Computed values

## Tl2Fe3S4 (Ibam)
DFT (r2SCAN) results
field gradient Vzz (Tl): -1.47 ×10²¹ V/m²
field gradient's asymmetry (Tl): 0.97
field gradient Vzz (S): -2.46 ×10²¹ V/m²
field gradient's asymmetry (S): 0.43
quadrupole coupling size (S): 4.12 MHz
highest NQR line (S): 2.12 MHz

## C10H12CdN10O12 (P-1, #2)
r2SCAN+rVV10 results
mean Bader charge (Cd): 1.44 e
mean Bader charge (C): 1.01 e
mean Bader charge (O): -0.91 e
mean Bader charge (N): -0.69 e
mean Bader charge (H): 0.52 e